HgSb<sub>2</sub> (space group P-3m1), point defect V<sub>Hg</sub>[0], Sb-rich limit, 27-atom supercell | BEEF-vdW (remark: doubtful: it includes the strain energy of another functional's geometry) | E<sub>form</sub> 0.27 eV
YIrSi (space group Pnma), neutral Si vacancy, 24-atom cell, from the pure elements | PET-OMAD-S (machine-learned potential) | E<sub>form</sub> 3.06 eV
CdHg<sub>2</sub>S<sub>3</sub> (space group I-4m2), point defect V<sub>Hg</sub>[0], 30-atom cell, μ<sub>i</sub> = μ<sub>i</sub>(pure element) | DFT-LDA (remark: doubtful: it includes the strain energy of another functional's geometry) | E<sub>form</sub> 2.97 eV
SrMg<sub>11</sub>Pt (space group P-1), point defect Sr<sub>Mg</sub>[0] (next to 8 Mg and 2 Pt), 26-atom cell, μ<sub>i</sub> = μ<sub>i</sub>(pure element) | LAK (remark: doubtful: it includes the strain energy of another functional's geometry) | E<sub>form</sub> 1.58 eV
Ga<sub>6</sub>NP<sub>5</sub> (space group C222), point defect V<sub>P</sub>[0] (site 2 of 3), 24-atom cell, μ<sub>i</sub> = μ<sub>i</sub>(pure element) | GGA-PBEsol | E<sub>form</sub> 2.77 eV
MgZn<sub>2</sub>SSe<sub>2</sub> (space group I-4m2), point defect V<sub>Se</sub>[0], 54-atom cell, μ<sub>i</sub> = μ<sub>i</sub>(pure element) | HSE06 hybrid DFT | E<sub>form</sub> 4.10 eV
TiPt<sub>12</sub>Sn<sub>3</sub> (space group P4/mmm), point defect Sn<sub>Pt</sub>[0] (site 2 of 5), 32-atom cell, μ<sub>i</sub> = μ<sub>i</sub>(pure element) | GGA-PBEsol | E<sub>form</sub> 2.49 eV
Ru2BiO6 (space group P-31m), neutral Ru vacancy, 27-atom cell, from the pure elements | GGA-PBEsol | E<sub>form</sub> 3.15 eV
ordered Mg<sub>0.25</sub>Cd<sub>0.75</sub>S<sub>0.5</sub>Se<sub>0.5</sub> (space group Amm2), point defect V<sub>S</sub>[0] (next to 4 Cd), 32-atom cell, μ<sub>i</sub> = μ<sub>i</sub>(pure element) | r²SCAN+rVV10 | E<sub>form</sub> 3.00 eV
UCdO<sub>4</sub> (space group Cmmm), point defect U<sub>Cd</sub>[0], 24-atom cell, μ<sub>i</sub> = μ<sub>i</sub>(pure element) | HSE06 hybrid DFT (remark: doubtful: it includes the strain energy of another functional's geometry) | E<sub>form</sub> -7.86 eV
InAl2N3 (space group Cc), neutral N vacancy (site 2 of 3), 36-atom cell, from the pure elements | r2SCAN meta-GGA | E<sub>form</sub> 4.58 eV
Sc<sub>2</sub>Rh<sub>5</sub>P<sub>2</sub> (space group P4/mmm), point defect Rh<sub>i</sub>[0], 36-atom cell, μ<sub>i</sub> = μ<sub>i</sub>(pure element) | rVV10 (remark: doubtful: it includes the strain energy of another functional's geometry) | E<sub>form</sub> 3.42 eV
RbCd<sub>4</sub>P<sub>2</sub>As (space group R-3m), point defect V<sub>Rb</sub>[0], 32-atom cell, μ<sub>i</sub> = μ<sub>i</sub>(pure element) | GGA-PBEsol | E<sub>form</sub> 2.08 eV
Sc<sub>2</sub>HfIr<sub>2</sub> (space group P-3m1), point defect Hf<sub>Ir</sub>[0], 45-atom cell, μ<sub>i</sub> = μ<sub>i</sub>(pure element) | PET-OMAD-S (machine-learned potential) | E<sub>form</sub> 4.42 eV
VPd<sub>2</sub>NiGe<sub>2</sub> (space group P-4m2), point defect Vac<sub>V</sub>[0], 24-atom cell, μ<sub>i</sub> = μ<sub>i</sub>(pure element) | GGA-PBEsol | E<sub>form</sub> -0.10 eV
Sr<sub>2</sub>PtAuN (space group P4/mmm), point defect V<sub>Sr</sub>[0], 30-atom cell, μ<sub>i</sub> = μ<sub>i</sub>(pure element) | r2SCAN meta-GGA | E<sub>form</sub> 2.60 eV